First-principles data

rhombohedral La2PSe [R-3m, rhombohedral] by r2SCAN+rVV10 -> volume 28 Å³/atom
orthorhombic Ca3Al2As4 [Pnnm, orthorhombic] by r2SCAN meta-GGA -> volume 24 Å³/atom